Calculated properties

clean amorphous Al2O3, reaction MoCl5 → MoCl4* + Cl* at a full inhibitor layer of (dimethylamino)trimethylsilane (bound by SiMe3(NMe2) → SiC4H12N* + CH3*; 0.9 per nm²), surface cell area 1.11 nm² | r²SCAN+rVV10 (remark: an unconfirmed saddle; one patch of a glass that a learned potential made) | r‡(Mo–O) for the reacting atoms 2.84 Å | r‡(Cl–Al) for the reacting atoms 3.55 Å | r‡(Mo–Cl) for the reacting atoms 2.31 Å | r‡(O–Al) for the reacting atoms 1.71 Å